Computed values

With hybrid DFT (HSE06), we obtain for orthorhombic HfSeH<sub>2</sub> (Pmn2<sub>1</sub>, #31) (+2% strain along [100], no Poisson relaxation) a theoretical E<sub>g</sub> of 0.62 eV.
With DFT (r2SCAN), we obtain for hexagonal ordered Sn<sub>0.5</sub>Ge<sub>0.5</sub> (P-6m2, #187) (uniaxial strain ε = -1.5% along [0001]) a theoretical E<sub>g</sub> of 0.00 eV.
With DFT (LDA), we obtain for tetragonal Rh<sub>2</sub>Al<sub>3</sub> (I4/mmm, #139) a theoretical E<sub>g</sub> of 0.00 eV.
Calculations on orthorhombic GaO (Immm, #71) ((001) in-plane biaxial strain of +4.5%) with DD-PBE0 yield a theoretical E<sub>g</sub> of 2.65 eV.
With HSEsol, we obtain for orthorhombic VRh (Cmcm, #63) a theoretical E<sub>g</sub> of 0.00 eV.
Calculations on orthorhombic RbInSe (Cmcm, #63) with optB88-vdW yield a theoretical E<sub>g</sub> of 0.00 eV.
With r2SCAN+D3(BJ)-ATM, we obtain for triclinic AgGaBr<sub>2</sub>I<sub>2</sub> (P1, #1) a theoretical E<sub>g</sub> of 2.99 eV.
Calculations on monoclinic Cu<sub>2</sub>Au<sub>2</sub>Ag (C2/c, #15) ((001) in-plane biaxial strain of -0.75%) with HSE03 yield a theoretical E<sub>g</sub> of 0.00 eV.